mono-H-terminated Si(100)-(2×1) (one H bonded to each dimer atom), etch step H2O2(g) → H2O (near the surface, with no covalent bond to it) + O (on its neighbour Si and a further Si), with the surface's Si-Si parted (the first reaction of H2O2 near the Si-Si back bond of (*Ge)(*Si)(*SiH)SiH; Ge in place of one of the site's Si neighbours), surface unit cell of 1.18 nm² by transition-state theory on HSE06-D3(BJ)//r2SCAN+rVV10 (remark: r2SCAN+rVV10 missed its lab check on barriers; another bond may react more easily) → log10 of the rate per empty site in s⁻¹ for gas-phase reactant at 1 Torr crossing the barrier at 25 °C -13.6, log10 of the rate per empty site in s⁻¹ for gas-phase reactant at 1 Torr crossing the barrier at 250 °C -6.8, log10 of the rate per empty site in s⁻¹ for gas-phase reactant at 1 Torr crossing the barrier at 600 °C -2.9, base-10 logarithm of the forward rate constant in s⁻¹ at 25 °C, with the adsorbed state as the initial state -7.3, base-10 logarithm of the forward rate constant in s⁻¹ at 250 °C, with the adsorbed state as the initial state 0.9
2×1-reconstructed clean Si(001), reaction Ge2H6(g) → Ge2H5* + H* (dissociative adsorption) at the two atoms of one dimer (bare Ge and bare Ge), surface cell area 2.36 nm² by transition-state theory on rev-vdW-DF2//r2SCAN+rVV10 (remark: r2SCAN+rVV10 missed its lab check on barriers; a barrierless path may exist) → base-10 logarithm of the per-site rate (s⁻¹, per free site) of barrier crossing from the gas at 1 Torr and 400 °C 1.2, base-10 logarithm of the per-site rate (s⁻¹, per free site) of barrier crossing from the gas at 1 Torr and 600 °C 1.3, base-10 logarithm of the per-site rate (s⁻¹, per free site) of barrier crossing from the gas at 1 Torr and 800 °C 1.3, base-10 logarithm of the per-site rate (s⁻¹, per free site) of barrier crossing from the gas at 1 Torr and 1000 °C 1.4, base-10 logarithm of the rate constant (s⁻¹) at 400 °C, with the adsorbed state as the initial state 7.5, base-10 logarithm of the rate constant (s⁻¹) at 600 °C, with the adsorbed state as the initial state 8.5
α-cristobalite SiO2(101) with 4.9 single silanols per nm², etch step (*O)2SiF2 + HF(g) → (*O)SiF3 + *OH (HF breaking the Si-O back bond, with a neighbouring group of the surface as the proton's relay; once the site has reacted with 1 HF), 1.63 nm² cell by transition-state theory on r2SCAN+rVV10 (remark: this method missed its lab check on barriers) → log10 of the rate per empty site in s⁻¹ for gas-phase reactant at 1 Torr crossing the barrier at 25 °C -15.4, log10 of the rate per empty site in s⁻¹ for gas-phase reactant at 1 Torr crossing the barrier at 250 °C -8.4, log10 of the rate per empty site in s⁻¹ for gas-phase reactant at 1 Torr crossing the barrier at 600 °C -4.7, base-10 logarithm of the forward rate constant in s⁻¹ at 25 °C, with the adsorbed state as the initial state -14.6, base-10 logarithm of the forward rate constant in s⁻¹ at 250 °C, with the adsorbed state as the initial state -3.5, base-10 logarithm of the forward rate constant in s⁻¹ at 600 °C, with the adsorbed state as the initial state 2.4
otherwise Cl-terminated Ge(001)-(2×1), reaction GeH4(g) → GeH3* + H* (dissociative adsorption) at the two atoms of one dimer (bare Ge and bare Ge), surface cell area 2.56 nm² by transition-state theory on r2SCAN+rVV10 (remark: this method missed its lab check on barriers) → base-10 logarithm of the per-site rate (s⁻¹, per free site) of barrier crossing from the gas at 1 Torr and 300 °C 0.5, base-10 logarithm of the per-site rate (s⁻¹, per free site) of barrier crossing from the gas at 1 Torr and 400 °C 1.0, base-10 logarithm of the per-site rate (s⁻¹, per free site) of barrier crossing from the gas at 1 Torr and 500 °C 1.3, base-10 logarithm of the rate constant (s⁻¹) at 300 °C, with the adsorbed state as the initial state 4.8, base-10 logarithm of the rate constant (s⁻¹) at 400 °C, with the adsorbed state as the initial state 5.9, base-10 logarithm of the rate constant (s⁻¹) at 500 °C, with the adsorbed state as the initial state 6.8